Computed values

Calculations on triclinic C₄N₅O₃ (P1̄) (at 4.5 GPa) with r2SCAN+D3(BJ) yield a near-Fermi-level density of states (DOS, window half-width ≈ 0.4 eV) of 0.190 states/eV per atom.
With DFT-HSE06, we obtain for trigonal TiMnCrO₆ (P312) (remark: not the ground state) a largest atomic spin magnetic moment of 2.908 μB.
With DFT-PBEsol, we obtain for tetragonal KLaTe₄ (P4/nbm) (remark: doubtful: the gap is so narrow that the bands may be inverted) an electron band mass of 0.38 m0.
With DFT-PBEsol, we obtain for Mg2C3 (Pnnm) (-2% biaxial strain in the (001) plane) an electron band mass of 0.46 m0.